First-principles data

formula	space group	functional	result
AgPd(SO4)2	P-1	r2SCAN	largest on-site spin moment (sphere-integrated) 0.61 Bohr magnetons
monoclinic strontium cobalt tantalum oxide (Sr2CoTaO6)	C2/m, no. 12	r2SCAN+U	valence-band separation Ev1 − Ev2 0.00 eV
C10H6Cl3NO2S	P-1	r2SCAN+rVV10	EFG Vzz (N) -9.01 ×10²¹ V/m²; ηQ(N) 0.03; modulus of the nitrogen nuclear quadrupole coupling e²Qq/h 4.45 MHz; position of the highest-frequency peak in the nitrogen NQR spectrum 3.37 MHz; EFG Vzz (S) 19.7 ×10²¹ V/m²; ηQ(S) 0.39
tetragonal barium platinum indium germanide (Ba2Pt4InGe3)	P-4m2, no. 115	r2SCAN	reflection dip wavelength λ_dip 670 nm; reflectance at the local minimum of the reflection spectrum 56 %